First-principles data

Q: What does RPBE on rescaled r2SCAN geometries give for the S–vacancy complex in cubic palladium [Fm3̄m] (equilibrated vacancies, P_H₂S = P_H₂ = 1 bar, provided no compound phase forms) (remark: not checked against measurements; run without spin, though r2SCAN would give the crystal moments)?
A: The common logarithm of the equilibrium S-to-host atom ratio in solid solution at 100 °C is -7.7, the common logarithm of the equilibrium S-to-host atom ratio in solid solution at 400 °C is -4.8 and the common logarithm of the equilibrium S-to-host atom ratio in solid solution at 800 °C is -3.3.